{"formula": "Sc2Se3", "sg": "R-3m", "case": "As substituting for Se (6-fold site), 1 in 21", "observed": "undoped Sc2Se3 (Fddd): band gap = 2.13 eV", "xc": "HSE06+D3(BJ)", "calculated widest gap near the Fermi level [eV]": 1.672, "calculated gap between filled and empty levels [eV]": 0.000}
{"formula": "BeY₃CrS₇ (beryllium yttrium chromium sulfide)", "sg": "P6₃", "case": "neutral vacant S site (Va_S) (site 3 of 3), 24-atom cell", "xc": "hybrid DFT (HSE06)", "remark": "not the ground state; doubtful", "calculated widest gap near the Fermi level [eV]": 1.498}
{"formula": "infinite-layer CaCuO₂", "xc": "PBEsol+DMFT", "largest lasting moment of a d shell in the paramagnet [μB]": 0.216, "largest instantaneous moment of a d shell [μB]": 0.788}
{"formula": "Sc₃PtGa₂Al₃ intermetallic", "sg": "P6̄2m", "case": "(101̄0) surface, 11.5 Å film", "xc": "DFT (r2SCAN)", "surface energy [J/m2]": 1.75}
{"formula": "SnCr₂Te₄ (tin chromium telluride)", "sg": "I4₁/amd", "case": "neutral vacant Te site (Va_Te), 28-atom cell", "xc": "DFT (r2SCAN)", "remark": "doubtful: the moment doesn't fit the electron count, so bands are partly filled on this k-mesh", "net spin moment of the cell [μB]": 27.22, "largest spin moment on one atom [μB]": 3.785}
{"formula": "K₂PdHg₂Cl₈ (potassium palladium mercury chloride)", "sg": "C2/m", "xc": "hybrid DFT (HSE06)", "energy of formation [eV/atom]": -1.15}
{"formula": "YAuAgIn intermetallic", "sg": "F4̄3m", "case": "(110) surface, 7.3 Å film", "xc": "DFT (LDA)", "density of states within about 0.2 eV of the Fermi level [states/eV per atom]": 0.674}
{"formula": "HfTa₂NbC₄ (hafnium tantalum niobium carbide)", "sg": "R3m", "case": "(112̄0) surface, 6.3 Å film", "xc": "DFT (PBEsol)", "work function [eV]": 4.07}
{"formula": "BaAg₂VS₄ (barium silver vanadium sulfide)", "sg": "I222", "xc": "EV93", "net moment [μB/atom]": 0.13}
{"formula": "PtVMoSe6", "sg": "Cm", "case": "sheet, 1 layer", "xc": "r2SCAN+rVV10+SOC", "energy of formation [eV/atom]": -0.49}
{"formula": "BaAgBi intermetallic", "sg": "P6̄m2", "case": "(112̄0) surface, 12.2 Å film", "xc": "vdW-DF2", "density of states within about 0.2 eV of the Fermi level [states/eV per atom]": 0.177}
{"formula": "In₂AlAs₃ (indium aluminum arsenide)", "sg": "C222₁", "xc": "DFT (PBEsol)", "remark": "doubtful: it relaxed to a cell whose proportions differ from the given one's by over 8%", "calculated widest gap near the Fermi level [eV]": 0.351, "calculated gap between filled and empty levels [eV]": 0.351}
{"formula": "ZnSnS₃ (zinc tin sulfide)", "sg": "R3̄", "xc": "HSE06+D3", "density [g/cm³]": 4.308, "mean distance to the nearest neighbour [Å]": 2.331, "lattice constant a [Å]": 6.356, "lattice constant c [Å]": 18.53, "mean distance from Sn to its 6 nearest neighbours [Å]": 2.547}
{"formula": "Pd₂P (palladium phosphide)", "sg": "Fm3̄m", "case": "Zn at the Pd position (Zn_Pd), 1 in 16", "xc": "DFT (r2SCAN)", "density of states within about 0.4 eV of the Fermi level [states/eV per atom]": 0.560}
{"formula": "CuAuSn intermetallic", "sg": "I4/mmm", "xc": "r2SCAN+SOC", "volume [Å³/atom]": 18.0}
{"formula": "BaCd", "sg": "Pm-3m", "case": "(110) surface, 11.7 Å film", "xc": "DFT (r2SCAN)", "work function [eV]": 2.52}